{"compound": "Ta₄RhIr₃", "space_group": "Pmmm, #47", "method": "r²SCAN", "nearest-neighbour Ta–Ir distance [Å]": 2.78, "nearest-neighbour Ta–Rh distance [Å]": 2.79}
{"compound": "Cs₂PdBr₂Cl₂", "space_group": "Cmmm, #65", "method": "r2SCAN+rVV10", "nearest-neighbour Pd–Cl distance [Å]": 2.32, "nearest-neighbour Pd–Br distance [Å]": 2.46, "nearest-neighbour Cs–Cl distance [Å]": 3.48}
{"compound": "Rb₂PuZrTe₄", "space_group": "P2/m, #10", "method": "r2SCAN+rVV10", "nearest-neighbour Zr–Te distance [Å]": 2.97, "nearest-neighbour Pu–Te distance [Å]": 3.13, "nearest-neighbour Rb–Te distance [Å]": 3.53}
{"compound": "Ca₂ScIn₃", "space_group": "Cmmm, #65", "method": "r²SCAN", "nearest-neighbour Sc–In distance [Å]": 3.10, "nearest-neighbour Ca–In distance [Å]": 3.16}
{"compound": "Sr₄AgSn", "space_group": "C2/c, #15", "method": "r²SCAN", "nearest-neighbour Sr–Ag distance [Å]": 3.22, "nearest-neighbour Sr–Sn distance [Å]": 3.39}
{"compound": "CsInSe2", "space_group": "C2/c", "method": "r2SCAN+rVV10", "nearest-neighbour In–Se distance [Å]": 2.58, "nearest-neighbour Cs–Se distance [Å]": 3.59}
{"compound": "BaTeSe₄", "space_group": "C2/c, #15", "method": "r2SCAN+rVV10", "nearest-neighbour Se–Se distance [Å]": 2.43, "nearest-neighbour Te–Se distance [Å]": 2.81, "nearest-neighbour Ba–Se distance [Å]": 3.31}
{"compound": "LaAg₂Zn₃", "space_group": "Cmcm, #63", "method": "r²SCAN", "nearest-neighbour Zn–Zn distance [Å]": 2.48, "nearest-neighbour Ag–Zn distance [Å]": 2.59, "nearest-neighbour La–Zn distance [Å]": 3.24}
{"compound": "Ag8MnSe6", "space_group": "Pmn21", "method": "r²SCAN", "nearest-neighbour Mn–Se distance [Å]": 2.38, "nearest-neighbour Ag–Se distance [Å]": 2.53}
{"compound": "CaRu₄P₁₂", "space_group": "Im-3, #204", "method": "r²SCAN", "nearest-neighbour P–P distance [Å]": 2.27, "nearest-neighbour Ru–P distance [Å]": 2.36, "nearest-neighbour Ca–P distance [Å]": 3.11}
{"compound": "CuHg2AlS4", "space_group": "I-4", "method": "r²SCAN", "nearest-neighbour Al–S distance [Å]": 2.27, "nearest-neighbour Cu–S distance [Å]": 2.30, "nearest-neighbour Hg–S distance [Å]": 2.57}
{"compound": "Cs₂CuScBr₆", "space_group": "Fm-3m, #225", "method": "r2SCAN+rVV10", "nearest-neighbour Sc–Br distance [Å]": 2.66, "nearest-neighbour Cu–Br distance [Å]": 2.67, "nearest-neighbour Cs–Br distance [Å]": 3.76}
{"compound": "Sr₂Cu₂Sn", "space_group": "C2/c, #15", "method": "r²SCAN", "nearest-neighbour Cu–Cu distance [Å]": 2.52, "nearest-neighbour Cu–Sn distance [Å]": 2.81, "nearest-neighbour Sr–Cu distance [Å]": 3.19}
{"compound": "Mg2Pd9Ag", "space_group": "P4/mmm", "method": "r²SCAN", "nearest-neighbour Mg–Pd distance [Å]": 2.77, "nearest-neighbour Pd–Pd distance [Å]": 2.77, "nearest-neighbour Pd–Ag distance [Å]": 2.79}
{"compound": "Sr₂Pd₄GeBi₃", "space_group": "P-4m2, #115", "method": "r²SCAN", "nearest-neighbour Pd–Bi distance [Å]": 2.68, "nearest-neighbour Pd–Ge distance [Å]": 2.68, "nearest-neighbour Sr–Bi distance [Å]": 3.58}
{"compound": "Ti₃Ga₃Al₂", "space_group": "Pmmm, #47", "method": "r²SCAN", "nearest-neighbour Ti–Ga distance [Å]": 2.68, "nearest-neighbour Ga–Al distance [Å]": 2.72, "nearest-neighbour Ti–Al distance [Å]": 2.78}
{"compound": "ordered LaSn₀.₅Si₀.₅", "space_group": "P2₁/m, #11", "method": "r²SCAN", "nearest-neighbour Sn–Si distance [Å]": 2.79, "nearest-neighbour La–Si distance [Å]": 3.17}
{"compound": "C12H9ClN4O6", "space_group": "P21", "method": "r2SCAN+rVV10", "nearest-neighbour C–C distance [Å]": 1.37, "nearest-neighbour C–Cl distance [Å]": 1.72}
{"compound": "KGaSn₂F₈", "space_group": "P-1, #2", "method": "r²SCAN", "nearest-neighbour Ga–F distance [Å]": 1.86, "nearest-neighbour Sn–F distance [Å]": 2.13, "nearest-neighbour K–F distance [Å]": 2.70}
{"compound": "Zr₂Nb₄C₃As₃", "space_group": "C2/c, #15", "method": "r²SCAN", "nearest-neighbour Nb–C distance [Å]": 2.25, "nearest-neighbour Zr–C distance [Å]": 2.32, "nearest-neighbour Nb–As distance [Å]": 2.69}
{"compound": "YbCN₃H₃", "space_group": "P6₃/m, #176", "method": "r²SCAN", "nearest-neighbour N–H distance [Å]": 1.02, "nearest-neighbour C–N distance [Å]": 1.36, "nearest-neighbour Yb–N distance [Å]": 2.49}
{"compound": "Rb₂BaPu₃O₁₂", "space_group": "R-3m, #166", "method": "r²SCAN", "nearest-neighbour Pu–O distance [Å]": 1.81, "nearest-neighbour Rb–O distance [Å]": 2.88, "nearest-neighbour Ba–O distance [Å]": 2.91}
{"compound": "Mo₃Co₃C", "space_group": "Fd-3m, #227", "method": "r²SCAN", "nearest-neighbour Mo–C distance [Å]": 2.11, "nearest-neighbour Co–Co distance [Å]": 2.37}
{"compound": "CsNpI₄", "space_group": "C2/c, #15", "method": "r2SCAN+U", "nearest-neighbour Np–I distance [Å]": 3.03, "nearest-neighbour Cs–I distance [Å]": 3.78}
{"compound": "Fe₄Ni₃Si", "space_group": "Immm, #71", "method": "r²SCAN", "nearest-neighbour Ni–Si distance [Å]": 2.41, "nearest-neighbour Fe–Fe distance [Å]": 2.48, "nearest-neighbour Fe–Ni distance [Å]": 2.48}
{"compound": "KCdUTe₃", "space_group": "P2₁/m, #11", "method": "r2SCAN+rVV10", "nearest-neighbour Cd–Te distance [Å]": 2.79, "nearest-neighbour U–Te distance [Å]": 3.14, "nearest-neighbour K–Te distance [Å]": 3.49}
{"compound": "NaGaSiF6", "space_group": "P312", "method": "r²SCAN", "nearest-neighbour Si–F distance [Å]": 1.70, "nearest-neighbour Na–F distance [Å]": 2.27, "nearest-neighbour Ga–F distance [Å]": 2.64}
{"compound": "SrLaFeRuO₆", "space_group": "Pc, #7", "method": "r2SCAN+U", "nearest-neighbour Ru–O distance [Å]": 1.95, "nearest-neighbour Fe–O distance [Å]": 1.98, "nearest-neighbour La–O distance [Å]": 2.43, "nearest-neighbour Sr–O distance [Å]": 2.50}
{"compound": "Tl₂Pb₂O₃", "space_group": "C2/c, #15", "method": "r²SCAN", "nearest-neighbour Pb–O distance [Å]": 2.20, "nearest-neighbour Tl–O distance [Å]": 2.37}
{"compound": "MoPt3Zn2", "space_group": "P4/mmm", "method": "r²SCAN", "nearest-neighbour Pt–Zn distance [Å]": 2.67, "nearest-neighbour Mo–Pt distance [Å]": 2.76}
{"compound": "CoRuZnSn", "space_group": "F-43m", "method": "r²SCAN", "nearest-neighbour Co–Sn distance [Å]": 2.65, "nearest-neighbour Co–Zn distance [Å]": 2.65, "nearest-neighbour Ru–Zn distance [Å]": 2.65}
{"compound": "Ca3Pt2Sb3", "space_group": "Cmcm", "method": "r²SCAN", "nearest-neighbour Pt–Sb distance [Å]": 2.65, "nearest-neighbour Ca–Pt distance [Å]": 3.13, "nearest-neighbour Ca–Sb distance [Å]": 3.20}